ThPO3F3 (Cc) was studied in PBEsol, harmonic, where its lowest optical phonon at Γ (negative if imaginary) by PBEsol equals 29 cm⁻¹, its highest phonon at Γ without the LO shift by PBEsol equals 1170 cm⁻¹, its lowest phonon among the waves that double the cell (negative if imaginary) by PBEsol equals 23 cm⁻¹, its most imaginary phonon (negative, or 0 if there is none) by PBEsol equals 0 cm⁻¹, its top of the phonon spectrum by PBEsol equals 1238 cm⁻¹ and its mean phonon frequency by PBEsol equals 377 cm⁻¹.